formula	space group	theory	remark	result	experiment
La6O5N	C2/m	r2SCAN	-	bulk elastic modulus 133 GPa	-
LaNi3Cu2	Cmmm	r2SCAN	-	La 5d partial density of states at the Fermi level per eV per La atom 0.38; La 4f partial density of states at the Fermi level per eV per La atom 0.044; Ni 3d partial density of states at the Fermi level per eV per Ni atom 0.55; Cu 3d partial density of states at the Fermi level per eV per Cu atom 0.11	-
Sr2Au3ZnAl4	P-4m2	r2SCAN	-	density of states at the Fermi level with spin-orbit coupling 0.40 per eV per atom	-
C12H20O4	P21	r2SCAN+rVV10	-	minimum H–O interatomic distance 0.98 Å; minimum C–H interatomic distance 1.09 Å; minimum C–O interatomic distance 1.42 Å	-
MoRu3Si2	P4/mmm	r2SCAN	-	elastic shear modulus 139 GPa; Young modulus 360 GPa; Poisson's ratio (μ) 0.29; mass density 9.66 g/cc; bulk modulus B 291 GPa; A^U 0.20	-
RbMgTiBr6	C2/c	r2SCAN+U+rVV10	-	calculated min. direct gap 1.71 eV	-
Cs4CuAgAs2	C2/m	r2SCAN+rVV10	-	arsenic 4s occupation number per atom 1.8; mean energy of the filled arsenic 4s states measured from the valence band edge -9.73 eV; arsenic 4p occupation number per atom 4.6; mean energy of the filled arsenic 4p states measured from the valence band edge -1.35 eV	-
Sr2Mg5Au3	Cmc21	r2SCAN	-	average Bader volume of Sr 20.1 Å^3; average Bader volume of Mg 11.2 Å^3; average Bader volume of Au 48.3 Å^3	-
C15H11Br2MnN3	C2/c	r2SCAN+rVV10	-	highest spin moment in any atom-centred sphere 4.10 μ_B	-
LiYbW2O8	P2/c	r2SCAN	-	minimum W–O interatomic distance 1.78 Å; minimum Li–O interatomic distance 2.03 Å; minimum Yb–O interatomic distance 2.19 Å	-
IrGa	C2/m	r2SCAN	-	iridium 5d occupation number per atom 8.1; centre of gravity of the occupied Ir 5d states with respect to the Fermi energy -3.04 eV; gallium 4s occupation number per atom 1.0; centre of gravity of the occupied Ga 4s states with respect to the Fermi energy -7.69 eV; gallium 4p occupation number per atom 2.1; centre of gravity of the occupied Ga 4p states with respect to the Fermi energy -4.86 eV	-
PdRhTe	Pnma	r2SCAN	-	reflectivity (450 nm) 50 %; reflectivity (550 nm) 56 %; reflectivity (633 nm) 57 %; reflectivity (650 nm) 57 %	-
NaAlH4	Cmcm	r2SCAN	-	energy above the convex hull 16 meV/atom; cohesive energy 2.53 eV atom⁻¹; mass density 1.14 g/cc	NaAlH4 (I41/a): density 1.24 g/cm³ (298 K)
ZrPd6Pt2	C2/m	r2SCAN	-	density of states at the Fermi level with spin-orbit coupling 0.88 per eV per atom	-
TlSmGeBr6	P312	r2SCAN+rVV10 shifted to the HSE06 gap	4f levels left out	lowest photon energy with direct absorption coefficient α_dir ≥ 1 μm⁻¹ 4.19 eV; calculated absorption edge offset above E_g 0.32 eV; lowest photon energy with direct absorption coefficient α_dir ≥ 10 μm⁻¹ 4.20 eV; coefficient of direct absorption for 589 nm light 0.00 per μm; ideal PCE at 0.5 μm absorber thickness (direct transitions only) 0.0 %	-
Ca5CrN5	C2/m	r2SCAN	-	hydrostatic pressure coefficient of the energy gap 9.0 meV/GPa; calculated volume deformation potential of the band gap a_V -0.53 eV; calculated direct-gap volume deformation potential a_V -0.86 eV; bulk modulus B 58.3 GPa	-
NiPdAs	P4/nmm	r2SCAN	-	nickel 3d occupation number per atom 8.9; centre of gravity of the occupied Ni 3d states with respect to the Fermi energy -2.47 eV; palladium 4d occupation number per atom 9.2; centre of gravity of the occupied Pd 4d states with respect to the Fermi energy -3.45 eV; arsenic 4s occupation number per atom 1.7; centre of gravity of the occupied As 4s states with respect to the Fermi energy -12.50 eV	-
LaPdPt2	R-3m	r2SCAN	-	Drude plasma energy ħΩ_p 2.91 eV; root-mean-square Fermi velocity 3.01 ×10⁵ m/s; resistivity–mean free path product (ρλ) 20.2 ×10⁻¹⁶ Ω m²; smallest principal plasma frequency 2.21 eV; maximum plasma energy ħω_p 3.21 eV; ρλ along the most favorable axis 17.6 ×10⁻¹⁶ Ω m²	-
Rh3GaAl2	P4/mmm	r2SCAN	-	C_abs/V of a small sphere in water (400–700 nm) 16 μm²/μm³; C_abs/V of a small sphere in water (700–1350 nm) 7.5 μm²/μm³	-
Li5VCl8	Cmmm	r2SCAN+U shifted to the HSE06 gap	-	index of refraction for a-polarized light (589 nm) 1.79; refractive index for 589 nm light polarised parallel to the b-axis 1.74; refractive index along the c axis at 589 nm 1.81	-
RbAtBr4	C2/c	r2SCAN+rVV10	-	energy above the convex hull 0.0 meV/atom; mass density 4.69 g/cc; formation energy per atom including spin-orbit coupling -0.852 eV atom⁻¹	-
ordered Hf0.5Ti0.5Pt	Amm2	r2SCAN	-	hafnium 5d occupation number per atom 3.0; centre of gravity of the occupied Hf 5d states with respect to the Fermi energy -3.15 eV; titanium 3d occupation number per atom 2.8; centre of gravity of the occupied Ti 3d states with respect to the Fermi energy -2.18 eV; platinum 5d occupation number per atom 8.9; centre of gravity of the occupied Pt 5d states with respect to the Fermi energy -4.17 eV	-
alpha-ZnMoO4	-	r2SCAN	-	elastic shear modulus 27.5 GPa; Young modulus 73.3 GPa; Poisson's ratio (μ) 0.33; mass density 4.34 g/cc; bulk modulus B 70.7 GPa; A^U 0.32	density 4.34 g/cm³
Y5MgPd6	Immm	r2SCAN	-	yttrium 4d occupation number per atom 2.0; centre of gravity of the occupied Y 4d states with respect to the Fermi energy -2.50 eV; palladium 4d occupation number per atom 9.3; centre of gravity of the occupied Pd 4d states with respect to the Fermi energy -3.39 eV	-